| formula | symmetry | method | remark | mixing enthalpy with respect to Pnma BiSI and Pnma BiSeI [meV/atom] |
|---|---|---|---|---|
| Bi2SeSI2 | Pmc21 | PET-MAD-S 1.6 (machine-learned potential) | doubtful: the cell and its end members may not have kept one structure | 4.145 |